Computed values

When one HCl molecule in non-crystalline SiO<sub>2</sub> (most stable location in one simulation box, center-to-nearest-atom distance in undisturbed glass: 3.35 Å, shortest contact: H···O 2.17 Å) is calculated with PBE0-D3(BJ) on r²SCAN+rVV10 geometries (remark: not checked against measurements; a learned potential made the glass), the solution energy (from the free gas, negative if bound) is -0.41 eV. We ran optB86b-vdW on r²SCAN geometries on nickel substituting for titanium in titanium disilicide [Fddd] (rich conditions defined by equilibrium with the elemental solids or by vacancy formation energies falling to zero, other intermetallic or compound phases disregarded) (remark: not checked against measurements) and found that its solution energy (Ti-rich, Ni from bulk Ni) is 2.08 eV and its solution energy (Si-rich, Ni from bulk Ni) is 0.43 eV. We ran PBEsol on r²SCAN geometries on Al interstitial in a-AlN (for q = 0, averaged over cells with only the lowest-energy site of each counted) (remark: not checked against measurements; a learned potential made the glass; charge or spin leaves the guest in some cells; an electronic state is unsure) and found that its solution energy (against bulk Al) is 0.79 eV and its solution energy (against a free Al atom) is -3.01 eV. We ran DD-PBE0 on r²SCAN geometries on interstitial Mo in borosilicate glass at 4 B : 15 Si (defect charge +1, E<sub>F</sub> at mid-gap, mean over cells (lowest-energy site in each)) (remark: not checked against measurements; the glass is a bond-switching model) and found that its solution energy (against a free Mo atom) is -1.83 eV. When one He atom in hydrogenated amorphous silicon nitride (SiN:H) with 20% H (modelled as Si44N62H26) (at one cell's lowest site, centred 2.98 Å from the nearest atom of the undisturbed glass, closest contact He to H 2.98 Å) is calculated with r²SCAN+rVV10 (remark: not checked against measurements; the glass is a bond-switching model), the solution energy (from the free gas, negative if bound) is -0.04 eV and the zero-point correction to the solution energy is 0.01 eV. We ran r2SCAN on an interstitial chlorine atom in tantalum nitride [P-62m] (ground-state site, kick-out geometry with Cl on the N site, Cl neighbors: 5 Ta and 3 N, matrix N shifted off-lattice, Cl source gas: Cl<sub>2</sub>) (remark: not checked against measurements; the small cell strains the interstitial, raising its energy) and found that its solution energy (without zero-point energy) is 6.63 eV and its solution energy (with zero-point energy) is 6.69 eV. When the bound vacancy–hydrogen pair in gold [Fm-3m] (H coordinated by 3 Au, vacancy formation energy included, H referenced to gas-phase H<sub>2</sub>) is calculated with r2SCAN (remark: not checked against measurements), the solution energy (without zero-point energy) is 1.01 eV and the solution energy (with zero-point energy) is 1.03 eV. We ran r2SCAN on ruthenium substituting for nitrogen in divanadium nitride [P-31m] (most stable of the symmetry-inequivalent sites) (remark: not checked against measurements) and found that its solution energy (against bulk Ru and N2) is 6.63 eV.